zirconium niobium germanide (Zr3Nb2Ge3) in P63/mcm
functional: r²SCAN, from the Fermi surface
mean plasma frequency: 2.60 eV

yttrium molybdenum nitride (YMoN3) in C2/c
functional: Boltzmann equation in the hybrid HSE06
share of the lattice thermal conductivity that is tunnelling between modes at 300 K by the Boltzmann equation in HSE06: 5.41 %
ratio of the best direction's lattice thermal conductivity to the worst's at 300 K by the Boltzmann equation in HSE06: 1.91
lattice thermal conductivity in its worst direction at 300 K by the Boltzmann equation in HSE06: 5.11 W/(m K)
mean width of the phonons, as a share of their frequency, at 300 K by the Boltzmann equation in HSE06: 1.74 %
mean lattice thermal conductivity in HSE06 at 300 K: 7.05 W/(m K)

strontium gallium selenide (SrGa4Se7) in Pmn21
functional: HSE06 with spin-orbit coupling where it matters, at 300 K
density-of-states mass of the electrons in HSE06: 0.25 mₑ

lithium aluminum titanium oxide (LiAlTiO4) in Imma, (013) face
functional: r2SCAN
surface energy: 1.46 J/m²